Within PBE, CsTiICl2 (P4/mmm) (-2.25% strain applied along the [100] axis) is found to have a density of electronic states g(E) within roughly 0.2 eV on either side of the Fermi level of 0.674 states/eV per atom, a spin polarization near EF of 100 % and a largest local magnetic moment (spin contribution) of 1.444 μB.

Cd4SeS3 (Pm-3m) was studied in PBE (remark: doubtful), where its density of electronic states g(E) within roughly 0.2 eV on either side of the Fermi level equals 0.062 states/eV per atom.

Within PBE, ScSbGe2Te2 (P4mm) (-1% biaxial strain in the (001) plane) (remark: doubtful) is found to have a density of electronic states g(E) within roughly 0.2 eV on either side of the Fermi level of 0.467 states/eV per atom.

PtCu2Co2 (R3m) was studied in PBE, where its density of electronic states g(E) within roughly 0.2 eV on either side of the Fermi level equals 0.995 states/eV per atom, its spin polarization near EF equals -66.80 %, its largest local magnetic moment (spin contribution) equals 1.753 μB, its direction-averaged ωp equals 6.079 eV, its Drude plasma frequency for light polarized in the basal plane equals 6.430 eV and its orientation-averaged ρλ product equals 6.948 10⁻¹⁶ Ω m².